Simulation summary

PBEsol at r²SCAN's lattice gives Al on C's site next to O on C's site in C [Fd-3m] (charge -1, Cs symmetry) a ⟨d(O–C)⟩ over 2 C neighbors of the defect O of 1.399 Å.